Calculated properties

Formula, Symmetry, Method, Calculated bandgap energy [eV]
CaBiS2Br, C2/m, r²SCAN, 2.31
Mo₂S₂SeTe, "Pm, monoclinic", HSEsol, 1.16